[DD-r2SCANH with spin-orbit coupling] NaPa3O8 (space group C2/m): Eg^dir − Eg (DD-r2SCANH) = 0.10 eV